DFT results

SnAs4Se7 in P-3m1, on the lattice of SnSb4Se7
functional: DFT-LDA
density of states N(E) averaged over approximately EF ± 0.4 eV: 0.281 states/eV per atom

Ir5Co in Amm2, spins up-up-down-down
functional: OFR2
density of states N(E) averaged over approximately EF ± 0.4 eV: 1.250 states/eV per atom
maximum local spin moment: 1.441 μB

YW4Cu3O12 in Im-3, on the lattice of YCr4Cu3O12
functional: optB88-vdW
density of states N(E) averaged over approximately EF ± 0.4 eV: 0.408 states/eV per atom

Ti8C2N3 in C2/m
functional: GGA-PBEsol
density of states N(E) averaged over approximately EF ± 0.4 eV: 0.500 states/eV per atom

NbW3S7Se in P3m1, at 2 GPa
functional: GFN1-xTB (tight binding)
density of states N(E) averaged over approximately EF ± 0.4 eV: 0.302 states/eV per atom

Ag9NTe3 in Pm-3m
functional: r²SCAN
density of states N(E) averaged over approximately EF ± 0.4 eV: 0.202 states/eV per atom
isotropic shear modulus μ (Hill approximation): 10.18 GPa
aggregate Young's modulus Y (VRH): 29.10 GPa
C11: 75.01 GPa
C12: 65.11 GPa
C44: 16.43 GPa

W3VSe8 in P-6m2, +0.8% biaxial strain in the (10-10) plane
functional: rev-vdW-DF2
density of states N(E) averaged over approximately EF ± 0.4 eV: 0.204 states/eV per atom
spin polarization near EF: -12.03 %
maximum local spin moment: 0.843 μB
total energy per atom referenced to zero strain: 0.835 meV atom⁻¹
average in-plane stress (σxx + σyy)/2 (tensile > 0): 0.867 GPa

Ge5Si4C3 in Pm, +3.6% shear strain between [001] and [010]
functional: rMS-RPBEl
density of states N(E) averaged over approximately EF ± 0.4 eV: 0.074 states/eV per atom